Computed values

[rVV10] trigonal Sn₂TeS₆ (space group P3̄1m) (remark: without LO-TO splitting): top zone-centre optical mode = 306 cm⁻¹
[TASK] tetragonal BeCdSe₂ (space group P4̄m2), neutral missing Be atom (v_Be), 32-site supercell: calculated widest DOS gap near the Fermi level E_F = 2.994 eV, calculated HOMO-LUMO energy gap ΔE_HL = 0.000 eV
[PBEsol] orthorhombic PdAu₂Al₆(001) surface (space group Immm), 6.3-Å-thick slab: WF = 4.58 eV
[PBEsol] rhombohedral MgNi₄Ga₃(101̄0) surface (space group R3̄m), 3.6-Å-thick slab: WF = 3.99 eV
[SevenNet-0 (machine-learned potential)] orthorhombic MnPt₃Cu (space group Cmcm) (remark: not the ground state): E_form = -0.20 eV per atom
[HSE06] tetragonal ordered Mg₀.₅Zn₀.₅La(110) surface (space group P4/mmm), 5.3-Å-thick slab: DOS within ~0.2 eV of E_F = 0.612 states/eV per atom
[HSE06] triclinic CaAsP₂ (space group P1̄), neutral missing As atom (v_As), 32-site supercell: calculated widest DOS gap near the Fermi level E_F = 0.334 eV, calculated HOMO-LUMO energy gap ΔE_HL = 0.000 eV
[PET-OMAD-S (machine-learned potential)] tetragonal Pt₂CuAl (space group P4/mmm), Cd substituting for Cu (Cd_Cu), site fraction 1/8: substitution energy E_sub = 0.57 eV
[r2SCAN] monoclinic HfSe₃ (space group P2₁/m), Rh substituting for Hf (Rh_Hf), site fraction 1/8 (remark: doubtful: it includes the strain energy of another functional's geometry): substitution energy E_sub = 4.96 eV
[PET-OMAD-S (machine-learned potential)] monoclinic ordered Y₂Si₁.₅Ge₁.₅ (space group Cm): polycrystalline shear wave velocity = 3.213 km s⁻¹, Debye temperature derived from elastic moduli = 387.7 K
[PBEsol] Al3In3PAs5 (space group P1): electron band mass = 0.07 m₀
[r2SCAN+D3(BJ)-ATM+SOC] tetragonal BaAuIn₂Ge (space group I4mm), Mg substituting for In (Mg_In), site fraction 1/10 (remark: doubtful: it includes the strain energy of another functional's geometry): substitution energy E_sub = -0.17 eV